DFT results

Ga3AlSb4 (Cm), +1.2% biaxial strain in the (001) plane; MACE-MPA-0 (machine-learned potential); energy relative to the unstrained structure 2.188 meV/atom; mean in-plane stress σ_∥ (positive = tensile) 0.972 GPa
Si₅C₃Ge₂ (I4̄m2), +3.6% uniaxial strain along [001]; DFT-PBEsol (remark: doubtful); energy relative to the unstrained structure 9.088 meV/atom
In₃As₂Sb (P1), +1.5% biaxial strain in the (010) plane; DFT (LDA); energy relative to the unstrained structure 4.350 meV/atom; mean in-plane stress σ_∥ (positive = tensile) 1.544 GPa
L10 NiCu, +2% uniaxial strain along [100]; PET-MAD-S 1.6 (machine-learned potential); energy relative to the unstrained structure 2.397 meV/atom; uniaxial normal stress (compression negative) 3.392 GPa
Ni₉FeMn₂ (Cmmm), -2% biaxial strain in the (001) plane; MACE-MPA-0 (machine-learned potential); energy relative to the unstrained structure 8.998 meV/atom; mean in-plane stress σ_∥ (positive = tensile) -6.669 GPa
PbSiS₃ (R3c), -2% uniaxial strain along [0001]; DFT-PBEsol; energy relative to the unstrained structure 0.430 meV/atom; uniaxial normal stress (compression negative) -0.243 GPa
6H-ZnS (P6₃mc), -1.6% biaxial strain in the (0001) plane; PET-OMat-S (machine-learned potential); energy relative to the unstrained structure 4.906 meV/atom; mean in-plane stress σ_∥ (positive = tensile) -2.447 GPa
NiFe₂Mn (P4/mmm), -1% uniaxial strain along [001]; CHGNet 0.3.0 (machine-learned potential); energy relative to the unstrained structure 0.154 meV/atom; uniaxial normal stress (compression negative) -0.668 GPa